Simulation summary

Sc$_3$Si$_2$Zn$_4$(10$\bar{1}$0) slab (P$\bar{6}$2m), 11.1 Å thick by PBEsol -> surface energy 1.7 J/m2